Calculated properties

TiZr₃N₄ (No. 166) by DFT-r2SCAN => energy of formation -1.9 eV/atom
W18CS35 (P3m1), (01-12) surface by r²SCAN+rVV10 (remark: may be polar) => surface energy 1.1 J/m2
Cs₃AsSe₃ (No. 198) by G0W0 from r²SCAN => calculated band gap by G0W0 3.84 eV
Ti₃C₂As (No. 194) by DFT-r2SCAN => calculated band gap 0.0 eV
CuTa₁₆Ge₄C₈Se₈ (No. 160) by DFT-r2SCAN => volume 16 Å³/atom
Ti₃HfSr₄O₁₂ (No. 88) by DFT-HSE06 => calculated band gap 3.8 eV
RbTlIn2Te4 (P4/mcc) by r²SCAN+rVV10 => density 6.24 g/cm³, energy above competing phases 3 meV/atom, cohesive energy 2.99 eV/atom
Mg₅Lu₂O₈ (No. 139) by DFT-HSE06 => calculated band gap 5.3 eV
V₄BaSb₂O₁₆ (No. 147) by r²SCAN+rVV10 => density 4.17 g/cm³, cohesive energy 5.50 eV/atom
Cu₈NbZr₃Si₈ (No. 123) by DFT-r2SCAN => net moment 0.0 μB/atom
Ta₄SiB₅ (No. 63), element: Si by DFT-r2SCAN => surface energy of the lowest termination of the easiest face 1.53 J/m², work function of the lowest termination of the easiest face 4.54 eV, share of Si in the easiest face as seen from above 39 %
Cu₁₁As (No. 164) by DFT-r2SCAN => volume 12 Å³/atom
BeCd₄S₅ (No. 82) by r²SCAN+rVV10 => bulk modulus 69 GPa
Ge₄Te₃Se (No. 160) by r²SCAN+rVV10 => bulk modulus 38 GPa
CrTe₃O₁₂ (No. 4), (001) face by HSE06, as a correction to r²SCAN+rVV10 => ionisation energy by HSE06 10.00 eV, electron affinity by HSE06 at the most stable face 7.13 eV
SnCa₂S₄ (No. 62), (010) face by r²SCAN+rVV10 => surface energy 0.7 J/m2